MoP (space group P-6m2), interstitial N, most stable site, N next to 1 P and 3 Mo, host P displaced off the lattice sites | r²SCAN | vibrational energy ħω of N in the fixed host (lowest of three modes) 73 meV | vibrational energy ħω of N in the fixed host (middle of three modes) 73 meV | vibrational energy ħω of N in the fixed host (highest of three modes) 115 meV